First-principles data

Q: What does HISS give for the •Ge≡Ge3 defect near the Al₂O₃/Ge(001) interface (0.7 Å into the Ge from interface 1, the upper (001) face of Ge against Al2O3, total charge 0, reaction: among the atoms of Ge• + HF, a step that breaks Ge-Ge and O-H and forms Ge-H and Ge-O) (remark: one path at one site in one model; not checked against measurements)?
A: The reaction energy (negative = exothermic) is 1.83 eV.

Task: estimate the HISS result for an As dangling bond (backed by one Al, one Ga and one In) near the interface of Al2O3 on As-terminated In0.5Ga0.5As(001) (1.0 Å into the In0.5Ga0.5As from interface 2, the lower As-terminated (001) face of In0.5Ga0.5As against Al2O3, total charge 0, reaction: As-H + HF → As-F + H2) (remark: one path at one site in one model; an end point may not be fully relaxed; the path dips below its start; not checked against measurements).
Answer: reaction energy (negative = exothermic) 0.97 eV

Q: What does HISS give for O vacancy close to the GaN(0001)/Al₂O₃ interface (1.1 Å into the amorphous Al2O3 from interface 2, the N face, (000-1), of GaN against Al2O3, total charge 0, reaction: among the atoms of the O vacancy + H2, a step that breaks O-Al, Al-O, Al-Al, Al-H and O-H and forms Al-O, Al-H, Al-H, Al-O, Al-H, Al-O and Al-H) (remark: one path at one site in one model; the start differs between HSE06 and r2SCAN; not checked against measurements)?
A: The reaction energy (negative = exothermic) is -1.82 eV.

Q: What does r2SCAN give for missing O atom near the interface of amorphous HfO₂ with amorphous InGaZn₄O₇ (0.6 Å into the amorphous InGaZn4O7 from interface 1, total charge 0, reaction: the O vacancy + H2 → 2 H on its cations) (remark: one path at one site in one model; the H2 is bound to the site; the reactants have a lower arrangement; the products have a lower arrangement; not checked against measurements)?
A: The reaction energy (negative = exothermic) is -1.32 eV.

Q: What does RPBE give for an O vacancy near the interface in HfO₂/SiO₂/Si(001) (0.3 Å into the Si from interface 1, the upper (001) face of Si against SiO2, total charge 0, reaction: among the atoms of Si-Si + HCl, a step that breaks Si-Si, Hf-Cl and O-H and forms Si-H, Si-Cl and Si-H) (remark: one path at one site in one model; an end point may not be fully relaxed; the path dips below its end; not checked against measurements)?
A: The reaction energy (negative = exothermic) is 1.09 eV.

Task: estimate the HISS result for a three-coordinated Si dangling-bond site (all three neighbours O) near the interface of SiO₂ on a Si(001) substrate, interface model 3 (3.6 Å into the amorphous SiO2 from interface 2, total charge 0, reaction: Si-H + HF → Si-F + H2) (remark: one path at one site in one model; not checked against measurements).
Answer: reaction energy (negative = exothermic) -0.89 eV

Task: estimate the RPBE result for three-coordinated Si defect (2 × N, 1 × O neighbors) near the interface of Si(001) with Si₂N₂O (3.4 Å into the amorphous Si2N2O from interface 2, total charge 0, reaction: Si-F + H2O → Si-OH + HF) (remark: one path at one site in one model; the end differs between HSE06 and r2SCAN; not checked against measurements).
Answer: reaction energy (negative = exothermic) 1.53 eV

Q: What does r²SCAN+rVV10 give for three-coordinated Si defect (2 × N, 1 × O neighbors) near the interface of Si(001) with Si₄O₅N₂ (4.1 Å into the amorphous Si4O5N2 from interface 1, total charge 0, reaction: Si-H + H2O → Si-OH + H2) (remark: one path at one site in one model; an end point may not be fully relaxed; not checked against measurements)?
A: The reaction energy (negative = exothermic) is -1.91 eV.

Task: estimate the HISS result for a normal Si-O bond near the amorphous SiO₂/amorphous InGaZnO₄ interface (model 2) (0.8 Å into the amorphous SiO2 from interface 2, total charge 0, reaction: Si-O + H2 → Si-H + H-O) (remark: one path at one site in one model; an end point may not be fully relaxed; the path dips below its start; not checked against measurements).
Answer: reaction energy (negative = exothermic) 1.56 eV

Q: What does RPBE give for a regular Si-N bond near the interface of nitrided SiO2 on 4H-SiC(11-20) (0.8 Å into the 4H-SiC from interface 1, total charge 0, reaction: among the atoms of Si-N + HF, a step that breaks F-H and forms Si-F and N-H) (remark: one path at one site in one model; not checked against measurements)?
A: The reaction energy (negative = exothermic) is 0.66 eV.

Q: What does r2SCAN give for an O vacancy near the interface of monoclinic HfO₂(001) on amorphous SiO₂ (0.2 Å into the monoclinic HfO2 from interface 1, total charge +1, reaction: H in the O vacancy → the vacancy + H on a nearby anion) (remark: one path at one site in one model; not checked against measurements)?
A: The reaction energy (negative = exothermic) is 1.62 eV.

Q: What does HSE06 give for defect-free O site near the all-amorphous interface of HfO₂ on InGaZnO₄ (3.3 Å into the amorphous HfO2 from interface 2, total charge +1, reaction: O-H → H on another O, sought towards the channel's middle) (remark: one path at one site in one model; the reactants have a lower arrangement; the products have a lower arrangement; not checked against measurements)?
A: The reaction energy (negative = exothermic) is -0.10 eV.